Computed values

ωB97M-V/SMD//B3LYP-D4 with 12 explicit outer waters predicts that [MoO(NO3)(OH)2(H2O)2](aq) (octahedral, doublet, ligand bound by 1 O; ligand, in any protonation state: nitrate) has a sum of IAO charges on the outer-shell water molecules of 0.08 e.

ωB97M-V/SMD//B3LYP-D4 with 12 explicit outer waters predicts that aqueous [TeO(HO2)(OH)2]⁻ (seesaw, singlet, ligand bound by 1 O, protonated at O; ligand, in any protonation state: peroxide) has a sum of IAO charges on the outer-shell water molecules of -0.44 e.

ωB97M-V/SMD//B3LYP-D4 with 12 explicit outer waters gives aqueous [Zr(C4H5NO4)(OH)2(H2O)2] (pentagonal bipyramidal, singlet, ligand bound by 1 amine N and 2 carboxyl O; ligand, in any protonation state: iminodiacetate) a sum of IAO charges on the outer-shell water molecules of -0.01 e.